First-principles data

compound & case & functional & remark & isotropic ⁶⁷Zn hyperfine coupling [MHz] & principal ⁶⁷Zn hyperfine value (smallest in size) [MHz] & principal ⁶⁷Zn hyperfine value (middle in size) [MHz] & principal ⁶⁷Zn hyperfine value (largest in size) [MHz] \\
\hline
melt-quenched amorphous InGaZnO4 (quench rate 270 K/ps) & Zn atom (neighbours O at 1.87, 1.87, 2.07 and 2.08 Å; H at 1.85 Å; nearest metal Zn at 2.81 Å; 1.85 Å from the defect) at interstitial H (charge 0; as H on metal; nearest metals Zn at 1.7 Å, Zn at 1.9 Å, In at 2.7 Å, Ga at 2.9 Å and Ga at 3.1 Å) & HSE06 on r2SCAN geometries & a learned potential made the glass; the structure isn't a minimum in HSE06; the isotropic part lacks core polarization; this form is never the stable one in HSE06 & -61.2 & -46.2 & -57.5 & -79.9 \\